{"compound": "TaNb2Co9", "system": "slab model of the (0001) surface, around 12 Å in thickness, indices relative to the ordered structure's axes, outermost Co exchanged for Pt", "method": "SCAN+rVV10", "magnetic moment [μB per atom]": 0.29}
{"compound": "ZrNbMn4", "space_group": "P-3m1", "method": "PBEsol", "DOS within ~0.4 eV of E_F [states/eV per atom]": 1.413, "spin polarization P close to the Fermi level [%]": 2.08, "Hill shear modulus [GPa]": 57.93, "E_Hill [GPa]": 160.0, "single-crystal elastic constant C11 [GPa]": 300.5, "single-crystal elastic constant C12 [GPa]": 201.9}
{"compound": "Sc4GeS2", "space_group": "P21/m", "system": "Pb substituting for Ge, 1 in 4", "method": "LDA", "DOS within ~0.4 eV of E_F [states/eV per atom]": 0.685}
{"compound": "SrV3O8", "space_group": "C2/m", "method": "SOGGA", "DOS within ~0.4 eV of E_F [states/eV per atom]": 0.312, "spin polarization P close to the Fermi level [%]": 85.71, "largest on-site spin moment [μ_B]": 0.840}